Calculated properties

rocksalt MgO, complex of a Na substitutional on Mg and a Mg vacancy defect, charge -1, spin 1, about C2v symmetry, nucleus: Mg with 6 O at 2.04 to 2.15 Å, 2.15 Å from the atom with the most spin, mean of 4 alike
functional: HSE06
remark: the isotropic part lacks core polarization
²⁵Mg Fermi contact term a_iso: 1.15 MHz
axial component b of the ²⁵Mg hyperfine tensor (A_∥ = A_iso + 2b): -0.12 MHz

BN (No. 216), complex of a Mg substitutional on B and a B vacancy defect, charge -1, spin 1/2, about C1 symmetry, nucleus: Mg with 4 N at 1.86 to 1.97 Å, part of the defect, 2.81 Å from the atom with the most spin
functional: DD-PBE0 on HSE06 geometries
remark: the ground state is unsure; the isotropic part lacks core polarization
²⁵Mg Fermi contact term a_iso: 0.04 MHz
axial component b of the ²⁵Mg hyperfine tensor (A_∥ = A_iso + 2b): -0.12 MHz

baddeleyite-type HfO2, complex of a C substitutional on O and a Mg substitutional on Hf, charge +1, spin 1/2, on the O site with 3 Hf at a mean 2.08 Å, about C1 symmetry, nucleus: Mg with 6 O at 1.97 to 2.46 Å and 1 C at 2.16 Å, part of the defect, 2.16 Å from the atom with the most spin
functional: HSE06
remark: the isotropic part lacks core polarization
²⁵Mg Fermi contact term a_iso: -14.5 MHz
axial component b of the ²⁵Mg hyperfine tensor (A_∥ = A_iso + 2b): -1.88 MHz

monoclinic ZrO2, complex of a F substitutional on O and a Mg substitutional on Zr, charge 0, spin 1/2, on the O site with 3 Zr at a mean 2.09 Å, about C1 symmetry, nucleus: Mg with 1 F at 2.06 Å and 6 O at 2.14 to 2.45 Å, part of the defect, 2.18 Å from the atom with the most spin
functional: DD-PBE0 on HSE06 geometries
remark: this charge is never the stable one; the isotropic part lacks core polarization
²⁵Mg Fermi contact term a_iso: 2.12 MHz
axial component b of the ²⁵Mg hyperfine tensor (A_∥ = A_iso + 2b): -0.27 MHz